Calculated properties

| crystal | symmetry | system | theory | ionization potential [eV] |
|---|---|---|---|---|
| trigonal PbSSeSn(11-20) surface | No. 156 | slab thickness = 4.1 Å | GGA-PBE | 4.89 |
| trigonal AgCl2Cu(11-20) surface | No. 156 | slab thickness = 7.9 Å | GGA-PBEsol | 5.52 |